Calculated properties

crystal  symmetry  case  functional  remark  result
VNi5  F-43m  on the lattice of ZrNi5  DFT (r2SCAN)  -  density of states within about 0.2 eV of the Fermi level 0.914 states/eV per atom
Mo3WTa  I4mm  -  optB88-vdW  -  density of states within about 0.2 eV of the Fermi level 0.411 states/eV per atom
Cu3AgPd2  P4/mmm  -  BEEF-vdW  -  density of states within about 0.2 eV of the Fermi level 0.246 states/eV per atom
ZrHfS3Te  Cm  biaxially strained by +0.75% in the (100) plane  DFT-LDA  -  density of states within about 0.2 eV of the Fermi level 0.097 states/eV per atom
AlAgZr  P-6m2  -0.75% axial strain in the [0001] direction  LAK  -  density of states within about 0.2 eV of the Fermi level 0.561 states/eV per atom; mean Fermi velocity 4.025 10⁵ m/s; energy relative to the unstrained cell 0.396 meV/atom; uniaxial stress, positive in tension -0.631 GPa
CuCo4Y5  P4/mmm  at the lattice parameters of Sc5Co4Cu  hybrid DFT (HSE06)  doubtful  density of states within about 0.2 eV of the Fermi level 0.397 states/eV per atom
W3Mo3Pt2  P-4m2  -  DFT (r2SCAN)  -  density of states within about 0.2 eV of the Fermi level 0.749 states/eV per atom
RhIrBaO6  P312  under uniaxial strain of +1% in the [0001] direction, other dimensions fixed  MN15-L  -  density of states within about 0.2 eV of the Fermi level 0.340 states/eV per atom
CoV3Hf2  R-3m  -2% axial strain in the [11-20] direction  DFT (r2SCAN)  -  density of states within about 0.2 eV of the Fermi level 0.656 states/eV per atom; energy relative to the unstrained cell 3.163 meV/atom; uniaxial stress, positive in tension -3.076 GPa
RuSrBa2Se6  R-3  -  DFT (PBEsol)  -  density of states within about 0.2 eV of the Fermi level 0.849 states/eV per atom; spin polarisation near the Fermi level 13.03 %; elastic constant C11 70.64 GPa; elastic constant C12 53.70 GPa; elastic constant C13 25.73 GPa; elastic constant C33 49.68 GPa
Sn2ZnZr  P4/mmm  -  OFR2  -  density of states within about 0.2 eV of the Fermi level 0.531 states/eV per atom; mean Fermi velocity 6.793 10⁵ m/s
δ-SnAu  P63/mmc  -  TM  -  density of states within about 0.2 eV of the Fermi level 0.332 states/eV per atom; mean Fermi velocity 11.46 10⁵ m/s